According to transition-state theory on optB88-vdW//r²SCAN+rVV10, the reaction [C6H5O3P]H* + Hf(NMe2)4 → [C6H5O3P]Hf(NMe2)3* + HNMe2 (Hf(NMe2)4 = tetrakis(dimethylamido)hafnium) at a full inhibitor layer of phenylphosphonic acid (bound by PhPO3H2 + OH* → PC6H5O3* + H* + H2O; 3.3 per nm²) on amorphous HfO$_2$ with 6.7 OH/nm² (at a gas pressure of 10 Pa, in a 1.19 nm² simulation cell) (remark: not checked against measurements; from a constrained structure, not a true saddle; one patch of a glass that a learned potential made; the top may be a constrained point on the way into the layer; with estimated vibrations) has an Arrhenius E$_a$ of the reaction from the adsorbed state at 250 °C of 1.15 eV, a log10 of the first-order rate constant for reaction of the adsorbed species, in s⁻¹, at 250 °C of -1.3, a log10 of the backward rate constant (s⁻¹) at 250 °C of 8.7 and a log10 of the reactive sticking coefficient at 250 °C of -9.0.